Computed values

[r²SCAN+rVV10] single CH4 on free-standing 1L 1H-MoS2 (one molecule) with a one-ring hole of three Mo and three S columns (remark: r2SCAN+rVV10 missed its lab check on the few such cases measured; the empty sheet may be in a higher spin state; one such state, which may not be the lowest): energy relative to the free gas (chemisorbed) = -0.59 eV
[HSE06-D3(BJ) on r²SCAN+rVV10 geometries] one Xe atom on free-standing monolayer h-BN with a 16-atom hole (four rings, fused as in pyrene) whose 10 rim atoms each carry one H, after relaxation the defect differs on its two sides, one called upper (remark: r2SCAN+rVV10 missed its lab check on the few such cases measured; partly strain, at r2SCAN+rVV10's lattice constant; only a gas that has settled in a well meets a barrier): energy relative to the free gas (at the transition state for passing through) = -0.173 eV
[RPBE-D3(0) on r²SCAN+rVV10 geometries] one He atom on free-standing graphene with a divacancy rebuilt as three pentagons and three heptagons (remark: r2SCAN+rVV10 missed its lab check on the few such cases measured; partly strain, at r2SCAN+rVV10's lattice constant): energy relative to the free gas (at the transition state for passing through) = 5.09 eV, barrier to pass through the sheet from its physisorption well = 5.12 eV
[r²SCAN+rVV10] lone Ar atom on free-standing graphene missing two adjacent carbon atoms (remark: r2SCAN+rVV10 missed its lab check on the few such cases measured; bonds of the sheet break open; the top is a crossing of two spin states, not a saddle; the spin crossing may be too high): energy relative to the free gas (at the transition state for passing through) = 7.22 eV, barrier to pass through the sheet from its physisorption well = 7.33 eV
[HSE06-D3(BJ) on r²SCAN+rVV10 geometries] one HCl molecule on free-standing monolayer h-BN with a triangular 16-atom hole (ten B and six N) whose 12 rim atoms are replaced by O, after relaxation the defect differs on its two sides, one called upper (remark: r2SCAN+rVV10 missed its lab check on the few such cases measured; partly strain, at r2SCAN+rVV10's lattice constant; only a gas that has settled in a well meets a barrier): energy relative to the free gas (at the transition state for passing through) = -0.215 eV